Calculated properties

We ran HSE06 hybrid DFT on an O vacancy capturing one H in amorphous Ga-Zn-O (Ga:Zn = 1:2) (mean over 3 sites with 4 Zn around the site, Fermi level at the conduction band minimum, against ½O2 and ½H2) (remark: a learned potential made the glass; not checked against measurements) and found that its formation energy of the defect in the +1 charge state is 3.37 eV.

We ran LDA on r2SCAN+rVV10 geometries on w-InN with a 180° domain wall on (21$\bar{3}$0) (kinked IDB*, kink spacing 2½ cells, migrating by kink motion, +2% biaxial strain perpendicular to the polar axis) (remark: not checked against measurements; one structure has almost no gap) and found that its domain-wall energy is 226.9 mJ/m² and its energy barrier for domain-wall motion by one step, per unit area is 110.9 mJ/m².

We ran LDA + Landauer transport on Mn at the Σ5 (001) twist grain boundary in fcc Rh (substituting for Rh, 1.38 solute atoms per nm²) (remark: the same calculation in r2SCAN missed its lab check on pure metals' clean boundaries; what a magnetic solute adds depends strongly on the functional; may not be converged) and found that its increase in resistance-area product over the clean boundary is 0.033 fΩ m², its RA product is 0.453 fΩ m², its ⟨R⟩, average electron reflection probability is 51.8 % and its areal Landauer conductance is 1.142 ×10¹⁵ S/m².

When S substituting for Si at the coincidence interface of Si-terminated CoSi2(111) with Ru(0001) (one solute atom per 0.86 nm², matched at 7:13 surface cells, rotated by 5.2°, Ru strained by 2% and 2%) is calculated with r2SCAN meta-GGA (remark: not checked against measurements; an idealized interface, with no sites tried inside the Ru; the conductor would break within itself first), the E$_{seg}$^FS, substitutional solute from bulk CoSi$_{2}$ to the CoSi$_{2}$ fracture surface (negative = bound) is -2.02 eV.

We ran ωB97X-D3(BJ) on gaseous Fe(CO)3(N2)⁺ (quartet, cation of: tricarbonyl(dinitrogen)iron) (remark: a ground state's spin is unsure) and found that its zero-point energy is 0.814 eV.

We ran PBEsol (partly with r2SCAN force constants) + T-matrix and Boltzmann transport on K substituting for Ga in ZB gallium arsenide (charge state -2, off-center K, free-carrier scattering neglected, defect concentration 1×10²⁰ cm⁻³) (remark: the same calculation in r2SCAN missed its lab check on dopants that give free carriers; the defect's scattering is probably a little low; from a small supercell, whose images affect the defect strongly; rough, as an atom is too loosely held to be harmonic) and found that its defect contribution to the mean phonon scattering rate at 0.5 THz is 0.46 ns⁻¹, its defect contribution to the mean phonon scattering rate at 1 THz is 240 ns⁻¹, its defect contribution to the mean phonon scattering rate at 1.5 THz is 90 ns⁻¹, its defect contribution to the mean phonon scattering rate at 2 THz is 91 ns⁻¹, its defect contribution to the mean phonon scattering rate at 3 THz is 75 ns⁻¹ and its defect contribution to the mean phonon scattering rate at 4 THz is 50 ns⁻¹.

We ran RPBE on a single Cu adatom on Ru(0001) with Ir in a quarter of its top layer (remark: not checked against measurements; the added element's arrangement is assumed) and found that its hopping diffusion barrier E$_{hop}$ along the lowest-barrier direction is 0.137 eV.

When gaseous TaOI2 (name: diiodooxotantalum) is calculated with PBE0-D3(BJ)//ωB97X-D3(BJ) (remark: not checked against measurements; a ground state's spin is unsure), the adiabatic electron affinity (EA_a) is 2.03 eV.

We ran B2GP-PLYP-D3(BJ)//ωB97X-D3(BJ) on the gas-phase dissociative electron attachment e⁻ + Si(NMe2)2(NEtMe) → Si(NMe2)(NEtMe) + NMe2⁻ (remark: not checked against measurements) and found that its 0 K thermochemical threshold energy is 1.55 eV.

We ran r2SCAN-D4//ωB97X-D3(BJ) on bond scission in a free BBr$_{3}$(CO) molecule to form BBr$_{3}$ and CO (remark: not checked against measurements) and found that its bond dissociation energy at 0 K is 0.26 eV.

We ran r2SCAN+rVV10//rev-vdW-DF2 on an adlayer of atomic N on Si-terminated C49-TiSi2(021) (axes a < c < b) (1.36 nm² cell) (remark: not checked against measurements; the surface itself rearranges) and found that its mean formation energy per adsorbate at 9.6 per nm², against N$_{2}$(g) is -1.12 eV.

We ran ωB97M-V/SMD//B3LYP-D4 on the aqueous cleavage of the In-N bond of In(OH)2(H2O)-NHIn(OH)2(H2O) (a cluster model of InN) by HF2⁻ (3 further explicit waters, etchant at 1 mol/L, a path on which the metal first binds the new group) (remark: this method missed its lab check; includes the metal's uptake of water; the metal may hold too few waters; forms with a further bridge, which can be much lower, were left out) and found that its ΔG$_{RC}$ relative to isolated reactants (T = 25 °C) is -36.5 kJ mol⁻¹, its ΔG of TS1 for In-F bond formation at 25 °C with respect to the separate reactants is -16.2 kJ mol⁻¹, its G(first intermediate) − G(separated reactants) at 25 °C (intermediate with the bond intact and a new non-water group on the metal) is -58.7 kJ mol⁻¹, its free energy of the second transition state (formation of the In–F bond) relative to the isolated reactants at 25 °C is -11.2 kJ mol⁻¹, its Gibbs free energy change at 25 °C from the separated reactants to the second intermediate, with the bond intact and a new non-water ligand on the metal center is -68.9 kJ mol⁻¹ and its Gibbs energy ΔG of the In–N bond-breaking transition state TS3 at 25 °C referenced to infinitely separated reactants is 5.5 kJ mol⁻¹.

When the gas-phase reaction AlH2(NHtBu) → AlH + tBuNH2 is calculated with CCSD(T)//PBE0-D3(BJ) (remark: not checked against measurements), the single-step enthalpy barrier at 298 K is 276.8 kJ mol⁻¹.

When ZrCp(NMe2)3 adsorbed on amorphous SiO2 with 4.1 OH per nm² (coverage 0.69 per nm², reacted: ZrC11H24N3 (with H from the surface, on O)) is calculated with RPBE-D3//r2SCAN+rVV10 (remark: the same calculation in r2SCAN+rVV10 missed its lab check; one small patch, and a learned potential made the glass; the surface is metastable, as it has a lower form; other products may be lower), the ΔE$_{ads}$, reactive, from the gas phase (exothermic < 0) is -2.09 eV.

When MoO2Br2 adsorbed on a-TiO$_{2}$ slab with 4.1 surface OH per nm² (supercell area 1.46 nm², p$_{gas}$ = 10 Pa) is calculated with transition-state theory on ωB97M-V//r2SCAN+rVV10 (remark: not checked against measurements; one patch of a glass that a learned potential made), the log10 θ$_{mol}$,eq (fractional, non-reactive) at 250 °C is -2.2.

We ran rev-vdW-DF2 on the reaction SiCl* → Cl* + Si* on Si-terminated TiSi(210) (axes b < c < a) and found that its Si-Cl bond length in the transition state (breaking bond) is 2.63 Å, its abs(ν$_{imag}$) at the TS, rigid slab is 67 cm^-1, its q$_{Bader}$(ads) at the TS is -0.71 e and its change in forward activation energy on including zero-point energy is -0.02 eV.

We ran BEEF-vdW on rev-vdW-DF2 geometries on an ordered monolayer of the phosphonic acid C8H19O3P (R-PO(OH)2 → RPO3* + H2, R = octyl) on pristine Au(111) (packing density 4.58 molecules/nm², 1 per supercell) (remark: this kind of calculation missed its lab check; such changes were mostly too negative; without the herringbone reconstruction) and found that its ΔΦ is 0.28 eV.

We ran r2SCAN meta-GGA on O-doped wurtzite Al$_{0.75}$Sc$_{0.25}$N with O on 6.25% of anion sites and charge-compensating vacancies on 2.08% of cation sites ((0001) film, biaxial strain ε = +1%, one Al$_{35}$Sc$_{12}$N$_{45}$O$_{3}$ quasirandom cell, no domain walls) (remark: not checked against measurements) and found that its piezoelectric constant e$_{33}$ is 2.22 C m⁻², its piezoelectric constant e$_{31}$ is -0.59 C m⁻², its piezoelectric constant e$_{15}$ is -0.19 C m⁻² and its effective piezoelectric stress coefficient e$_{31}$,f of a clamped film is -1.71 C m⁻².

We ran r2SCAN meta-GGA on an O atom (neighbours In at 2.10 Å (which has 5 O), In at 2.18 Å (6 O), In at 2.25 Å (5 O), In at 2.32 Å (5 O); 1.45 Å from the defect) at an O vacancy holding one H (charge -1; as H on metal; the missing O was bonded to 3 In and 1 Zn; nearest metals Zn at 1.7 Å, In at 2.1 Å, In at 2.4 Å, In at 2.5 Å and In at 3.5 Å) in amorphous indium gallium zinc oxide with an atomic ratio of In:Ga:Zn = 3:1:2 (remark: such values missed their lab check; a learned potential made the glass; it may ionize in a larger cell; metals trap two of the electrons, and in HSE06 such forms are almost never as stable as charge +1; the sign means little, as η is near 1) and found that its C_Q(¹⁷O) is -2.90 MHz and its EFG asymmetry parameter η is 0.91.

When a surface O atom (bonded to 2 H and Hf; donating an H bond to O; 0.4 Å above the adsorbate-free surface's top heavy atom) beside reacted HCOOH (split into CHO2 (on Hf) and H (on O)) on hydroxylated monoclinic HfO2(-111), with 2.3 terminal OH and 2.3 bridging OH per nm² (coverage 0.76 per nm²) is calculated with PBEsol ΔSCF on r2SCAN+rVV10 geometries (remark: its lab check passed, but had no case like this; other products may be lower), the O 1s core ionization energy (relative to the vacuum level of the surface with no adsorbate, calibrated using one experimental peak) is 538.36 eV and the O 1s BE shift from the substrate signal is 3.02 eV.

When the reaction MoCp(CO)2(NO)* → MoCp(CO)(NO)* + CO* on Mo(110) precovered with 11.4 H per nm² (slab area 1.75 × 10⁻¹⁴ cm² per cell) is calculated with optB88-vdW//rev-vdW-DF2 (remark: the same calculation in rev-vdW-DF2 missed its lab check on clean surfaces' barriers; an adsorbed state may be short-lived; the barrier may be too high, as the path starts above the reactants' lowest state), the reaction barrier measured from the adsorbed reactant is 1.14 eV.

When HMe-amd adsorbed on Sc/Si-terminated ScSi(010) (axes c < a < b) (HMe-amd: N,N'-dimethylacetamidine) is calculated with rev-vdW-DF2 (remark: this method missed its lab check; the program warned about an electronic state), the chemisorption or physisorption energy (negative if bound) is -1.67 eV and the formation energy relative to CH$_{4}$(g), NH$_{3}$(g) and H$_{2}$(g) is 2.88 eV.

When an O vacancy in amorphous InGaZnO4 (cooled at 270 K/ps) (168-atom sample no. 3, Fermi level at the conduction band minimum, against ½O2) is calculated with HSE06 (relaxed in HSE06) (remark: a learned potential made the glass; not checked against measurements), the formation energy of the most favorable site in the +2 charge state is 2.40 eV and the formation energy of the most favorable site in the 0 charge state is 2.01 eV.

We ran r2SCAN-D4/SMD//B3LYP-D4 on Si-Si oxidation in the Si(SiH$_{3}$)F$_{2}$-SiH$_{3}$ silicon cluster model by H$_{2}$SO$_{5}$(aq) (3 further explicit waters, etchant at 1 mol/L, its parts already together, an alternative to the lowest path found, one-step oxidation) (remark: this method missed its lab check; a structure keeps a stray imaginary mode) and found that its activation free energy at 25 °C (largest rise from the reactants or any earlier minimum) is 40.6 kJ mol⁻¹.